DFT results

Task: estimate the vdW-DF-C09 result for a 2D sheet of AgNCO in P2₁/m (3 layers).
Answer: hole mass (harmonic mean over directions) 1.587 m_e

Task: estimate the BLYP result for ordered Li₃PTe₁.₅Se₂.₅ in P1.
Answer: hole mass (harmonic mean over directions) 1.012 m_e and energy of mixing from Li3PSe4 and Li3PTe4 in the Pmn21 structure 2.849 meV/atom

Q: What does LAK give for RbNaLiAsCl₆ in R3 (remark: doubtful)?
A: The hole mass (harmonic mean over directions) is 5.717 m_e.

Task: estimate the r²SCAN result for Li4Ga4S4Te3Se in P1.
Answer: hole mass (harmonic mean over directions) 0.598 m_e and energy of mixing from LiGaSTe and LiGaSSe in the Cc structure 5.036 meV/atom

Q: What does rVV10 give for a sheet of Hf2ZrS4Se2 in C2 (1 layer)?
A: The hole mass (harmonic mean over directions) is 0.253 m_e.

Q: What does vdW-DF2 give for Cs₂CuAuI₆ in I4/mmm (remark: doubtful)?
A: The hole mass (harmonic mean over directions) is 1.222 m_e.

Task: estimate the r²SCAN result for K₃Ag₃Sb₂ in R3̄m (remark: doubtful).
Answer: hole mass (harmonic mean over directions) 0.661 m_e

Task: estimate the r²SCAN result for Pb₃CdSnS₅ in R3m.
Answer: hole mass (harmonic mean over directions) 0.271 m_e

Q: What does PBEsol give for HfSn₂SiO₈ in Immm?
A: The hole mass (harmonic mean over directions) is 1.608 m_e, the shear modulus (Hill average) is 94.17 GPa, the Young's modulus (Hill average) is 245.7 GPa, the Poisson's ratio (Hill average) is 0.305, the longitudinal speed of sound in a polycrystal is 6.878 km/s and the transverse speed of sound in a polycrystal is 3.644 km/s.

Q: What does mTASK give for a 2D sheet of AsSeCl in P3m1 (2 layers)?
A: The hole mass (harmonic mean over directions) is 0.867 m_e.

Task: estimate the PBEsol result for Y3AlInN5 in Imm2.
Answer: hole mass (harmonic mean over directions) 0.513 m_e and highest zone-centre vibration of the computed cell 630.9 cm⁻¹

Task: estimate the TASK result for LiZn₂GaSe₄ in I4̄2m.
Answer: hole mass (harmonic mean over directions) 0.495 m_e

Q: What does LDA give for ScSbSeTe₂ in C2/m?
A: The hole mass (harmonic mean over directions) is 0.398 m_e.

Q: What does r²SCAN give for BaSrCu2O3 in P-1 (remark: doubtful)?
A: The hole mass (harmonic mean over directions) is 4.153 m_e.

Q: What does r2SCAN+D3(BJ)-ATM give for ordered Na₀.₅Li₀.₅TaS₂ in P3̄m1?
A: The hole mass (harmonic mean over directions) is 0.567 m_e.

Q: What does vdW-DF-C09 give for Bi₂SeSCl₂ in Pmc2₁ (remark: doubtful: it relaxed to a cell whose proportions differ from the given one's by over 8%)?
A: The hole mass (harmonic mean over directions) is 0.734 m_e and the energy of mixing from BiSCl and BiSeCl in the Pnma structure is 8.581 meV/atom.

Q: What does r2SCAN+D3(BJ) give for Ag₂BiSbO₂S₂ in Imma (remark: doubtful)?
A: The hole mass (harmonic mean over directions) is 0.480 m_e.

Task: estimate the r2SCAN+rVV10 result for HfZr₂S₃Se₃ in R3.
Answer: hole mass (harmonic mean over directions) 0.325 m_e

Q: What does r2SCAN+D3(BJ) give for Bi2TeSe3Cl8 in P1?
A: The hole mass (harmonic mean over directions) is 1.532 m_e and the energy of mixing from BiTe2Cl4 and BiSe2Cl4 in the P-1 structure is -12.37 meV/atom.

Q: What does mTASK give for ordered MoS₀.₅SeTe₀.₅ in Cm?
A: The hole mass (harmonic mean over directions) is 1.152 m_e.

Task: estimate the PBEsol+D3(BJ) result for K₂SCl₄Br₂ in I4/m.
Answer: hole mass (harmonic mean over directions) 1.299 m_e

Q: What does r2SCAN+SOC give for B₅PAs₂Sb₂ in Imm2?
A: The hole mass (harmonic mean over directions) is 0.226 m_e.

Q: What does r²SCAN give for ordered Rb₀.₂₅K₀.₇₅Na₀.₅Li₀.₅Te in Fmm2 (remark: doubtful)?
A: The hole mass (harmonic mean over directions) is 0.789 m_e.

Q: What does LDA+U give for Cu₂CrS₄ in P4̄2m (remark: doubtful)?
A: The hole mass (harmonic mean over directions) is 0.768 m_e.

Task: estimate the OFR2 result for BeZn3Se3S in R3m.
Answer: hole mass (harmonic mean over directions) 0.361 m_e and energy of mixing from BeZn3Se4 and BeZn3S4 in the P-43m structure 8.225 meV/atom

Task: estimate the r²SCAN result for HfSnS₄ in Imma.
Answer: hole mass (harmonic mean over directions) 0.739 m_e and energy of mixing from SnS2 and HfS2 in the Fd-3m structure 56.45 meV/atom

Task: estimate the HISS result for A-lanthanum oxide (remark: doubtful).
Answer: hole mass (harmonic mean over directions) 1.581 m_e

Task: estimate the PBEsol result for PtBrCl₂ in C2/c (remark: doubtful).
Answer: hole mass (harmonic mean over directions) 0.922 m_e

Task: estimate the vdW-DF-cx result for a 2D sheet of WMo₂S₅Te in Cm (2 layers).
Answer: hole mass (harmonic mean over directions) 1.489 m_e

Q: What does AK13 give for Rb₂BaCd₂Se₄ in C2/m (remark: doubtful)?
A: The hole mass (harmonic mean over directions) is 1.598 m_e.

Task: estimate the r2SCAN+rVV10 result for a 2D sheet of nickel chloride (NiCl₂) in P6₃mc (2 layers).
Answer: hole mass (harmonic mean over directions) 0.822 m_e and largest spin moment on one atom 1.595 μB

Task: estimate the SOGGA11 result for ordered Hg₀.₅Zn₀.₅S₀.₇₅Se₀.₂₅ in Cm.
Answer: hole mass (harmonic mean over directions) 0.365 m_e